{"compound": "ZrHf2O6", "space_group": "C222", "method": "GGA-PBEsol", "density [g/cm³]": 4.084, "mean distance to the nearest neighbour [Å]": 1.939, "lattice constant a [Å]": 6.135, "lattice constant b [Å]": 10.68, "lattice constant c [Å]": 6.751, "mean distance from the Hf site to its 4 nearest neighbours [Å]": 1.936}
{"compound": "Cu₃Ga", "space_group": "Pmmm", "method": "GGA-PBEsol", "formation energy [eV/atom]": -0.07}
{"compound": "Ba₄ScSbTa₂O₁₂", "space_group": "P4/mmm", "system": "under uniaxial strain of +2% in the [110] direction", "method": "vdW-DF-cx", "density of states within about 0.4 eV of the Fermi level [states/eV per atom]": 0.121}
{"compound": "Sn4C3Ge", "space_group": "P3m1", "method": "rev-vdW-DF2", "density of states within about 0.2 eV of the Fermi level [states/eV per atom]": 0.221}
{"compound": "GaAlN₂", "space_group": "P3m1", "method": "r²SCAN", "volume [Å³/atom]": 10.9}
{"compound": "VCr₃Si₄", "space_group": "R3", "system": "+1.6% (0001) biaxial strain", "method": "GGA-PBEsol", "strain normal to the (0001) plane [%]": -1.121}
{"compound": "Mg2SnSiN4", "space_group": "I-4", "system": "+1.5% uniaxial strain along [100]", "method": "PET-OMat-S+D3(BJ) (machine-learned potential)", "remark": "without LO-TO splitting", "highest zone-center phonon [cm-1]": 766}
{"compound": "rutile titanium dioxide", "system": "-1% (001) biaxial strain", "method": "Buckingham (force field)", "lowest optical phonon at the zone centre (negative if imaginary) [cm⁻¹]": 126.1}